According to r²SCAN, Cs2SbI2Cl3 (Cm, #8) has a formation energy from the elements of -1.45 eV per atom.